First-principles data

Task: estimate the B2GP-PLYP-D3(BJ)//ωB97X-D3(BJ) result for the gas-phase dissociation GaMe(NH2) → Ga(NH2) + CH3 (remark: not checked against measurements).
Answer: bond dissociation energy (BDE) at 0 K 1.08 eV

Task: estimate the ωB97M-V//ωB97X-D3(BJ) result for the gas-phase dissociation cod → C8H11 (SMILES [CH]1/C=C\CC/C=C\C1) + H (parent molecule: 1,5-cyclooctadiene) (remark: not checked against measurements).
Answer: bond dissociation energy (BDE) at 0 K 3.61 eV

Task: estimate the ωB97M-V//ωB97X-D3(BJ) result for the reaction AlH2(g) → AlH(g) + H(g) (remark: not checked against measurements).
Answer: bond dissociation energy (BDE) at 0 K 1.92 eV

Q: What does ωB97M-V//ωB97X-D3(BJ) give for the reaction (CF3)2CO(g) → CF3C(O)CF2(g) + F(g) (parent molecule: hexafluoroacetone) (remark: not checked against measurements)?
A: The bond dissociation energy (BDE) at 0 K is 4.71 eV.

Task: estimate the ωB97M-V//ωB97X-D3(BJ) result for the gas-phase dissociation Ir(acac)(cod) → Ir(cod) + acac (acac: acetylacetonato, cod: 1,5-cyclooctadiene) (remark: not checked against measurements).
Answer: bond dissociation energy (BDE) at 0 K 5.15 eV

Q: What does B2GP-PLYP-D3(BJ)//ωB97X-D3(BJ) give for the reaction CF3Cl(g) → CF3(g) + Cl(g) (remark: not checked against measurements)?
A: The bond dissociation energy (BDE) at 0 K is 3.55 eV.

Q: What does ωB97M-V//ωB97X-D3(BJ) give for the reaction Fe(CO)5(g) → Fe(CO)4(g) + CO(g) (remark: not checked against measurements; the double hybrid and the other functionals disagree; a ground state's spin is unsure)?
A: The bond dissociation energy (BDE) at 0 K is 1.34 eV.

Q: What does PBE0-D3(BJ)//ωB97X-D3(BJ) give for the gas-phase dissociation Si(NH2)2 → Si(NH2) + NH2 (remark: not checked against measurements)?
A: The bond dissociation energy (BDE) at 0 K is 4.13 eV.

Q: What does r2SCAN-D4//ωB97X-D3(BJ) give for the reaction OBr2(g) → BrO(g) + Br(g) (remark: not checked against measurements)?
A: The bond dissociation energy (BDE) at 0 K is 1.20 eV.

Q: What does ωB97M-V//ωB97X-D3(BJ) give for the gas-phase dissociation ZrH(NHMe)3 → ZrH(NHMe)2 + NHMe (remark: not checked against measurements)?
A: The bond dissociation energy (BDE) at 0 K is 4.12 eV.

Q: What does PBE0-D3(BJ)//ωB97X-D3(BJ) give for the gas-phase dissociation AsH2(NHtBu) → AsH(NHtBu) + H (remark: not checked against measurements)?
A: The bond dissociation energy (BDE) at 0 K is 2.73 eV.

Task: estimate the ωB97M-V//ωB97X-D3(BJ) result for the reaction FeF(CO)4(g) → Fe(CO)4(g) + F(g) (remark: not checked against measurements; a ground state's spin is unsure).
Answer: bond dissociation energy (BDE) at 0 K 3.97 eV

Q: What does ωB97M-V//ωB97X-D3(BJ) give for the reaction IrF3(OH)(g) → IrF2(OH)(g) + F(g) (remark: not checked against measurements)?
A: The bond dissociation energy (BDE) at 0 K is 3.68 eV.

Q: What does r2SCAN-D4//ωB97X-D3(BJ) give for the gas-phase dissociation SbH2(NEtMe) → SbH2 + NEtMe (remark: not checked against measurements)?
A: The bond dissociation energy (BDE) at 0 K is 1.76 eV.

Q: What does ωB97M-V//ωB97X-D3(BJ) give for the gas-phase dissociation AlH(iPr) → Al(iPr) + H (remark: not checked against measurements)?
A: The bond dissociation energy (BDE) at 0 K is 1.89 eV.

Task: estimate the B2GP-PLYP-D3(BJ)//ωB97X-D3(BJ) result for the reaction Ir(CO)(NO)(g) → Ir(NO)(g) + CO(g) (remark: not checked against measurements).
Answer: bond dissociation energy (BDE) at 0 K 2.53 eV